lone gallium atom on a free-standing one-layer 1T-HfS2 membrane with two S vacancies, one in each face and as near each other as possible was studied in rev-vdW-DF2 on r2SCAN+rVV10 geometries (remark: the same calculation in r2SCAN+rVV10 missed its lab check; may not be converged), where its transition-state energy for penetration relative to the free atom equals -1.70 eV and its transition-state energy for passing through the sheet, relative to an adatom on the pristine sheet equals 0.60 eV.
Within r2SCAN+rVV10, one Pd atom on free-standing single-layer 1T-PtSe2 with one Pt atom removed (remark: this method missed its lab check; may not be converged; the highest hop lies on one face, not in the crossing) is found to have a transition-state energy for penetration relative to the free atom of -2.59 eV, a saddle-point energy for Pd permeation through the sheet, relative to bulk Pd of 1.85 eV and a transition-state energy for passing through the sheet, relative to an adatom on the pristine sheet of 0.12 eV.
Within RPBE on r2SCAN+rVV10 geometries, isolated Ti atom on substrate-free single-layer h-BN with a 21.8° misorientation tilt boundary of pentagons and heptagons having homonuclear N-N bonds (remark: the same calculation in r2SCAN+rVV10 missed its lab check; a lower path may be missing; the highest hop lies on one face, not in the crossing) is found to have a transition-state energy for penetration relative to the free atom of 0.44 eV and a transition-state energy for passing through the sheet, relative to an adatom on the pristine sheet of 0.81 eV.
single Mo atom on suspended h-BN monolayer with a tetravacancy centred on one N whose 6 edge atoms are each terminated by one H was studied in HSE06+rVV10 on r2SCAN+rVV10 geometries (remark: the same calculation in r2SCAN+rVV10 missed its lab check), where its transition-state energy for penetration relative to the free atom equals 1.62 eV and its transition-state energy for passing through the sheet, relative to an adatom on the pristine sheet equals 1.85 eV.
Within RPBE on r2SCAN+rVV10 geometries, one Ta atom on free-standing monolayer 1H-MoS2 with O in place of one S of the upper face (remark: the same calculation in r2SCAN+rVV10 missed its lab check) is found to have a transition-state energy for penetration relative to the free atom of -1.20 eV and a transition-state energy for passing through the sheet, relative to an adatom on the pristine sheet of 1.11 eV.
Within RPBE on r2SCAN+rVV10 geometries, one Li atom on free-standing monolayer 1T-ZrS2 with two S vacancies, one in each face and as close as they can be (remark: the same calculation in r2SCAN+rVV10 missed its lab check; the empty opening is metastable) is found to have a transition-state energy for penetration relative to the free atom of -1.18 eV and a transition-state energy for passing through the sheet, relative to an adatom on the pristine sheet of 1.65 eV.
individual Ru atom on free-standing graphene with a pore-6 defect (six atoms of one ring removed), its 6 edge atoms each decorated with a single H was studied in rev-vdW-DF2 on r2SCAN+rVV10 geometries (remark: the same calculation in r2SCAN+rVV10 missed its lab check; a lower path may be missing; an electronic state is unsure), where its transition-state energy for penetration relative to the free atom equals -1.22 eV and its transition-state energy for passing through the sheet, relative to an adatom on the pristine sheet equals 0.60 eV.
one Mo atom on a free-standing trigonal-prismatic (1H) MoSe2 monolayer missing one Se atom from its upper face was studied in RPBE on r2SCAN+rVV10 geometries (remark: the same calculation in r2SCAN+rVV10 missed its lab check; the top is a crossing of two electronic states), where its transition-state energy for penetration relative to the free atom equals -0.49 eV and its transition-state energy for passing through the sheet, relative to an adatom on the pristine sheet equals -0.02 eV.
one F atom on free-standing graphene with a single C vacancy was studied in rev-vdW-DF2 on r2SCAN+rVV10 geometries (remark: r2SCAN+rVV10 missed the one such barrier measured; partly strain, at r2SCAN+rVV10's lattice constant), where its transition-state energy for permeation relative to the free atom equals -1.87 eV and its energy relative to ½ F2 (at the transition state for passing through) equals -0.69 eV.
Within rev-vdW-DF2 on r2SCAN+rVV10 geometries, one Cu atom on free-standing pristine monolayer 1T-ZrS2 (remark: the same calculation in r2SCAN+rVV10 missed its lab check; may not be converged) is found to have a transition-state energy for penetration relative to the free atom of -0.54 eV.
Within r2SCAN+rVV10, isolated Ag atom on a suspended pristine 1T-HfS2 monolayer (remark: this method missed its lab check; may not be converged) is found to have a transition-state energy for penetration relative to the free atom of 1.93 eV and a saddle-point energy for Ag permeation through the sheet, relative to bulk Ag of 5.09 eV.
Rh single atom + V_Se(top) in free-standing 1T-PtSe2 monolayer was studied in r2SCAN+rVV10 (remark: this method missed its lab check), where its transition-state energy for penetration relative to the free atom equals -2.73 eV, its saddle-point energy for Rh permeation through the sheet, relative to bulk Rh equals 3.06 eV and its transition-state energy for passing through the sheet, relative to an adatom on the pristine sheet equals 0.21 eV.
Within RPBE on r2SCAN+rVV10 geometries, lone rhenium atom on a free-standing one-layer 1T-SnS2 membrane with two S vacancies, one in each face and as near each other as possible (remark: the same calculation in r2SCAN+rVV10 missed its lab check; the top is a crossing of two electronic states; a second code binds it more weakly) is found to have a transition-state energy for penetration relative to the free atom of -3.86 eV.
one Cl atom on ML h-BN (freestanding, no defects) was studied in rev-vdW-DF2 on r2SCAN+rVV10 geometries (remark: r2SCAN+rVV10 missed the one such barrier measured; bonds of the sheet break open; partly strain, at r2SCAN+rVV10's lattice constant), where its transition-state energy for permeation relative to the free atom equals 8.25 eV and its energy relative to ½ Cl2 (at the transition state for passing through) equals 9.66 eV.
one Au atom on free-standing single-layer 1T-PtSe2 with one Pt atom removed was studied in HSE06+rVV10 on r2SCAN+rVV10 geometries (remark: the same calculation in r2SCAN+rVV10 missed its lab check), where its transition-state energy for penetration relative to the free atom equals -1.40 eV and its transition-state energy for passing through the sheet, relative to an adatom on the pristine sheet equals -0.04 eV.
a single Br atom on freestanding graphene with one O-substituted nanopore (six-carbon ring removed, all 6 rim C atoms replaced) was studied in r2SCAN+rVV10 (remark: not checked against measurements; roughly relaxed, and needn't be a minimum or a saddle), where its energy relative to the free atom (held at the neck of the widest channel) equals 0.37 eV.
Within r2SCAN+rVV10, isolated Mo atom on defective free-standing ML GaSe (one V_Se, upper face) (remark: this method missed its lab check; the top is a crossing of two electronic states) is found to have a transition-state energy for penetration relative to the free atom of -0.83 eV, a saddle-point energy for Mo permeation through the sheet, relative to bulk Mo of 5.16 eV and a transition-state energy for passing through the sheet, relative to an adatom on the pristine sheet of -0.18 eV.
one Ni atom on a free-standing 1H-MoS2 monolayer with a top-bottom S vacancy pair at the closest possible separation was studied in rev-vdW-DF2 on r2SCAN+rVV10 geometries (remark: the same calculation in r2SCAN+rVV10 missed its lab check; the top is a crossing of two electronic states), where its transition-state energy for penetration relative to the free atom equals -1.98 eV and its transition-state energy for passing through the sheet, relative to an adatom on the pristine sheet equals 1.44 eV.
Within rev-vdW-DF2 on r2SCAN+rVV10 geometries, one Hf atom on a free-standing trigonal-prismatic (1H) MoSe2 monolayer missing one Se atom from its upper face (remark: the same calculation in r2SCAN+rVV10 missed its lab check; the highest hop lies on one face, not in the crossing) is found to have a transition-state energy for penetration relative to the free atom of -2.40 eV and a transition-state energy for passing through the sheet, relative to an adatom on the pristine sheet of -0.29 eV.
Within RPBE-D3(0) on r2SCAN+rVV10 geometries, one B atom on free-standing monolayer h-BN with a single N vacancy (the relaxed defect's two sides differ, and one is called the upper) (remark: r2SCAN+rVV10 missed the one such barrier measured; changing places with one of the sheet's atoms may be far easier; partly strain, at r2SCAN+rVV10's lattice constant) is found to have a transition-state energy for permeation relative to the free atom of -5.98 eV and an energy relative to an adatom on the pristine sheet (at the transition state for passing through) of -5.42 eV.
Cr adatom on suspended single-layer 1H-MoS2 with a single Re_Mo substitution was studied in r2SCAN+rVV10 (remark: this method missed its lab check; the top is a crossing of two electronic states), where its transition-state energy for penetration relative to the free atom equals 0.44 eV, its saddle-point energy for Cr permeation through the sheet, relative to bulk Cr equals 4.18 eV and its transition-state energy for passing through the sheet, relative to an adatom on the pristine sheet equals 1.81 eV.
Within HSE06+rVV10 on r2SCAN+rVV10 geometries, one W atom on substrate-free monolayer 1H-MoTe2 with an isolated O_Te point defect in the top Te sublayer (remark: the same calculation in r2SCAN+rVV10 missed its lab check; the top is a crossing of two electronic states) is found to have a transition-state energy for penetration relative to the free atom of -0.91 eV and a transition-state energy for passing through the sheet, relative to an adatom on the pristine sheet of 0.78 eV.
Within r2SCAN+rVV10 on rev-vdW-DF2 geometries, one Bi atom on substrate-free monolayer 1H-TaS2 with an isolated O_S point defect in the top S sublayer (remark: this method missed its lab check; noisy, as this method makes the sheet falsely magnetic) is found to have a transition-state energy for penetration relative to the free atom of 3.51 eV and a transition-state energy for passing through the sheet, relative to an adatom on the pristine sheet of 5.14 eV.
isolated W atom on substrate-free single-layer h-BN with a 21.8° misorientation tilt boundary of pentagons and heptagons having homonuclear N-N bonds was studied in RPBE on r2SCAN+rVV10 geometries (remark: the same calculation in r2SCAN+rVV10 missed its lab check; the highest hop lies on one face, not in the crossing), where its transition-state energy for penetration relative to the free atom equals 0.68 eV and its transition-state energy for passing through the sheet, relative to an adatom on the pristine sheet equals 0.56 eV.